r2SCAN+rVV10 with HSE06 band edges run on monoclinic CdSbP [C2], Sb vacancy defect (Vac_Sb), in the growth that favours it most finished: defect formation enthalpy with the Fermi energy at midgap = 1.23 eV
r2SCAN run on T2-MgAl2C2 [P-3m1], self-trapped hole (remark: no self-trapped carrier was found) finished: trapping energy = 0.00 eV